First-principles data

Cu3Ni2Pt (0001) surface (R-3m), thickness t = 18.8 Å by r2SCAN+rVV10 => work function 5.10 eV
tetragonal palladium difluoride (0 0 1) surface, thickness t = 5.2 Å by r2SCAN meta-GGA => work function 5.46 eV